First-principles data

CsKVF7 (space group P21/m)
functional: r2SCAN+U
density ρ: 3.34 g/cm3
energy relative to competing phases: 34 meV atom⁻¹

SrHfF4 (space group I4/mcm)
functional: r2SCAN
density ρ: 5.82 g/cm3
energy of cohesion: 5.41 eV/atom
DOS at E_F: 0.067 per eV per atom